Calculated properties

r²SCAN predicts that the Rh2CoSn (1 1 1) surface (space group I4/mmm) has a surface energy of 1.87 J/m2.
r²SCAN predicts that the TiCo7 (11-20) surface (space group P-6m2) has a surface energy of 2.18 J/m2.
HSE06 with spin-orbit coupling gives Hg2Zn2TeSe3 (space group C2) a calculated band gap of 0.78 eV.
r²SCAN gives Cd3Al2Se6 (space group R3) a formation energy of -0.86 eV/atom.
r²SCAN predicts that Cr2VO6 (space group P4_2/mnm) has a density of 4.84 g/cm³, an energy above competing phases of 34 meV/atom, a cohesive energy of 5.55 eV/atom and a states at Fermi level of 0.16 per eV per atom.
r²SCAN predicts that Sc9Ga3O2 (space group P-3m1) has a formation energy of -1.26 eV/atom.
r²SCAN predicts that the IrAg8 (4 1 1) surface (space group I4/mmm) has a surface energy of 1.12 J/m2.
r²SCAN gives strontium zinc tantalate (space group P-3m1) a density of 7.13 g/cm³, an energy above competing phases of -11 meV/atom and a cohesive energy of 6.32 eV/atom.
r²SCAN gives LiCaBi (space group Pnma) a net magnetic moment of 0.00 μB/atom.
r²SCAN gives the TmMn4Si2 (1 3 0) surface (space group Cmmm) a surface energy of 1.60 J/m2.
r2SCAN+rVV10 gives Zn2HfO4 (space group C2/m) a shear modulus of 50 GPa and a Young's modulus of 126 GPa.
r2SCAN+rVV10 predicts that bismuth dioxide (space group C2/c) has a bulk modulus of 93 GPa.